Calculated properties

pristine tantalum (110) substrate, surface Ta atom (bonded to H and 10 Ta, and to C of the adsorbate; 0.2 Å above the adsorbate-free surface's top heavy atom; one of 2 alike) beside reacted Ru(EtCp)2 (split into C14H17Ru (on Ta) and H (on Ta)), coverage 0.81 per nm² by r²SCAN on r²SCAN+rVV10 geometries (remark: other products may be lower) → ground-state Bader charge of Ta 0.20 e, Q_Bader of Ta (final state, incl. core-hole charge) -0.53 e